DFT results

r2SCAN run on hexagonal TlAgCa(0001) in P-6m2 finished: γ_surf = 0.7 J/m2
r2SCAN run on tetragonal Al2Au2Sr(105) in I4/mmm finished: γ_surf = 1.0 J/m2